DFT results

crystal & case & theory & remark & result \\
\hline
the reaction cyclo[CH(O)CH2CHCHCHCH]* → cyclo[CCHCH2CH(O)CHCH]* + H* on Ru(10-15) & - & harmonic transition-state theory on RPBE//rev-vdW-DF2 & - & log10 of the forward rate constant in s⁻¹ at 200 °C 7.0; log10 of the forward rate constant in s⁻¹ at 300 °C 8.1; log10 of the forward rate constant in s⁻¹ at 400 °C 8.9; base-10 logarithm of the per-site reverse rate constant in s⁻¹ at 300 °C and unit coverages 9.4 \\
methylated a-SiO2 (SiOCH model) with 2.8 Si-CH3 and 1.4 OH per nm² & reaction O-H* + MoCp2H2 → O-MoH2(C5H5)* + CpH (MoCp2H2 = bis(cyclopentadienyl)dihydridomolybdenum), surface cell area 1.45 nm² & r2SCAN+rVV10 & not checked against measurements; one patch of a glass that a learned potential made; the slab may have a lower form & adsorbed-product state energy with respect to the isolated reactants -0.25 eV; net reaction energy with reactants and products at infinite separation 1.25 eV; overall reaction energy, separated reactants to separated products (annealed surface) 1.00 eV; energy cost of desorbing the volatile by-product 1.49 eV \\
perovskite CaHfO3 & (111) film at 0% biaxial strain, space group P21/c & r2SCAN+rVV10 & not checked against measurements & O character of the VBM 0.94; Hf character of the VBM 0.05; Hf contribution to the conduction band minimum 0.84; Ca contribution to the conduction band minimum 0.09; O contribution to the conduction band minimum 0.07 \\
homogeneous gas reaction SiBr4 + SiH2 → SiH2BrSiBr3 (bond insertion) & - & PW6B95-D3(BJ)//ωB97X-D3(BJ) & - & molar reaction enthalpy ΔrH at T = 298 K -246.0 kJ/mol \\